compound, symmetry, case, functional, substitution energy E_sub [eV]
SiC2N4, "Pn-3m, No. 224", "Co_C, 1 in 16", PET-OMat-S (machine-learned potential), 4.15
CdB2GeO6, "R-3, No. 148", "Zn_Cd, 1 in 4", r²SCAN, 0.07
Au3Cu, Pm-3m, "Na substituting for Cu, 1 in 8", GGA-PBEsol, -0.45
hP12-WB2, P63/mmc, "S substituting for B (site 3 of 3), 1 in 32", PET-MAD-S 1.6 (machine-learned potential), 2.95